Crystal & Symmetry & Case & Theory & Remark & Result \\
\hline
Co(0001) with an adlayer of B atoms & - & in-plane cell area 0.85 nm² & RPBE//rev-vdW-DF2 & not checked against measurements; the surface itself rearranges; at best metastable in rev-vdW-DF2; lies above a mixture of thinner and denser layers in rev-vdW-DF2; may be far too high, as forms that rebuild the surface were set aside & adlayer formation energy per adsorbate at 11.8/nm², with gaseous BH$_3$ and H$_2$ as reference states -0.73 eV \\
vanadium trialuminide & I4/mmm & vanadium self-interstitial, Al3Ti-type structure & RPBE & not checked against measurements & E$_f$,eff (300 °C, stoichiometric composition) 4.76 eV \\
isolated system of one neutral boron atom and one neutral tin atom & - & classical trajectories on the repulsive branch of the lowest potential curve found, at the stated c.m. energy & scalar-relativistic LDA & not checked against measurements & σ$_m$ at 100 eV 2.59 Å²; σ$_m$ at 300 eV 1.46 Å²; σ$_m$ at 1000 eV 0.680 Å²; σ$_m$ at 3000 eV 0.289 Å² \\
electron-attachment-induced fragmentation of vapor-phase WSF$_3$ into WSF$_2$⁻ and neutral F & - & - & ωB97M-V//ωB97X-D3(BJ) & not checked against measurements & thermodynamic energy threshold E$_{thr}$ at 0 K 3.12 eV \\